| Crystal | Case | Method | Remark | Result |
|---|---|---|---|---|
| clean tungsten (110) surface | reaction [C6H6N]* + HfCp2Me2 → Me* + [C6H6N]Hf(C5H5)2Me* (HfCp2Me2 = bis(cyclopentadienyl)dimethylhafnium) at a full inhibitor layer of aniline (bound by aniline → C6H6N* + ½ H2; 2.7 per nm²), 1.48 nm² cell, gas at 10 Pa | transition-state theory on r2SCAN+rVV10 | not checked against measurements; from a constrained structure, not a true saddle; with estimated vibrations | log10 k_r (reverse reaction, k_r in s⁻¹) at 250 °C 9.8 |
| amorphous SiO2 with 4.1 OH per nm² | reaction [C6H5O3P]H* + MoO2Cl2 → [C6H5O3P]MoO2Cl* + HCl at a full inhibitor layer of phenylphosphonic acid (bound by PhPO3H2 + OH* → PC6H6O3* + H2O; 3.4 per nm²), 1.45 nm² cell, gas at 10 Pa | transition-state theory on ωB97M-V//r2SCAN+rVV10 | not checked against measurements; one patch of a glass that a learned potential made; the slab has a lower form; with estimated vibrations | log10 of net reaction events per site per second at 250 °C, disregarding competing reactions -1.5; log10 of net reaction events per site per second at 400 °C, disregarding competing reactions -1.4; log10 of net reaction events per site per second at 550 °C, disregarding competing reactions -1.2 |
| TiN(100) (clean surface) | reaction [C6H5O]* + MoCl5 → Cl* + [C6H5O]MoCl4 at a full inhibitor layer of phenol (bound by phenol → C6H5O* + ½ H2; 5.6 per nm²), less one molecule per cell,, 1.78 nm² cell | optB88-vdW//r2SCAN+rVV10 | not checked against measurements; from a constrained structure, not a true saddle; the top may be a constrained point on the way into the layer | ΔE_TS (vs. separated reactants) 0.20 eV |
| a-HfO2 with an OH site density of 6.7 sites/nm² | reaction O-H* + Mo(NMe2)4 → O-Mo(NMe2)3* + HNMe2 (Mo(NMe2)4 = tetrakis(dimethylamido)molybdenum), 1.19 nm² cell | optB88-vdW//r2SCAN+rVV10 | r2SCAN+rVV10 missed its lab check on barriers; a spin crossing wasn't calculated; its electronic state is in doubt; one patch of a glass that a learned potential made; the path was followed in a higher electronic state | ΔE_TS (vs. separated reactants) -1.20 eV |
| a-Al2O3 with an OH site density of 7.2 sites/nm² | reaction O-H* + Hf(OiPr)4 → O-Hf(OiPr)3* + iPrOH (Hf(OiPr)4 = tetraisopropoxohafnium), 2.22 nm² cell, gas at 10 Pa | transition-state theory on rev-vdW-DF2//r2SCAN+rVV10 | this method missed its lab check on sticking probabilities; a lower path may exist; includes a surface proton's move; one patch of a glass that a learned potential made; the slab has a lower form | k_B T² d ln k/dT for the reaction from the adsorbed state at 250 °C 0.19 eV; base-10 logarithm of the unimolecular rate constant from the adsorbed state in s⁻¹ at 250 °C 10.6 |
| amorphous Si3N4 with 4.3×10¹⁴ cm⁻² NH2 and 4.3×10¹⁴ cm⁻² NH | reaction C11H19O2* + H2O → Hthd + OH* at a full inhibitor layer of 2,2,6,6-tetramethyl-3,5-heptanedione (enol) (bound by Hthd + NH2* → C11H19O2* + NH3; 1.7 per nm²), 1.16 nm² cell, gas at 10 Pa | transition-state theory on optB88-vdW//r2SCAN+rVV10 | r2SCAN+rVV10 missed its lab check on layers' densities and losses; crowded by its periodic images; its edge-sharing tetrahedra may be unusually reactive; one patch of a glass that a learned potential made; the slab has a lower form | k_B T² d ln k/dT for the reaction from the adsorbed state at 250 °C 0.81 eV; base-10 logarithm of the unimolecular rate constant from the adsorbed state in s⁻¹ at 250 °C 3.0 |
| clean copper (111) surface | reaction HfCl4 → HfCl3* + Cl* at a full inhibitor layer of CF3C2H4SH (bound by CF3C2H4SH → C3H4SF3* + ½ H2; 6.1 per nm²), less one molecule per cell,, 1.48 nm² cell, gas at 10 Pa | transition-state theory on optB88-vdW//r2SCAN+rVV10 | not checked against measurements; the inhibitors move aside, over an unknown barrier; the reference layer relaxed to a lower form; the top may be a constrained point on the way into the layer; with estimated vibrations | base-10 logarithm of the unimolecular rate constant from the adsorbed state in s⁻¹ at 250 °C -5.4 |
| bare Mo(110) | reaction C3H9Si* → CH3* + C2H6Si* at a full inhibitor layer of (diethylamino)trimethylsilane (bound by SiMe3(NEt2) → C4H10N* + SiC3H9*; 1.3 per nm²), 1.54 nm² cell | transition-state theory on r2SCAN+rVV10 | this method missed its lab check on layers' densities and losses; the products may lie far above their lowest places; with estimated vibrations | log10 k_r (reverse reaction, k_r in s⁻¹) at 250 °C 8.9 |
| clean ruthenium (0001) surface | HfCl4 adsorbed on a full inhibitor layer of butyltrihydroxysilane (bound by Si(nBu)(OH)3 → SiC4H11O3* + ½ H2; 5.1 per nm²), 1.57 nm² cell | rev-vdW-DF2//r2SCAN+rVV10 | not checked against measurements | energy of molecular adsorption, with negative values meaning bound -0.32 eV |
| bare C54-TiSi2(001) | reaction Hf(NMe2)4 → C8H23HfN4* + H* (by C-H scission; Hf(NMe2)4 = tetrakis(dimethylamido)hafnium) at a full inhibitor layer of butylphosphonic acid (bound by BuPO3H2 → PC4H10O3* + H*; 3.8 per nm²), 1.57 nm² cell | optB88-vdW//r2SCAN+rVV10 | not checked against measurements; an unconfirmed saddle; the slab has a lower form | activation barrier from the adsorbed state 1.64 eV |